Computed values

Q: What does DFT-r2SCAN give for GeSi2O6 in C2/c?
A: The ε<sub>∞</sub> (r2SCAN) is 2.47.

Q: What does DFT-r2SCAN give for Hf2Sb in I4/mmm?
A: The volume per atom is 22 Å³/atom.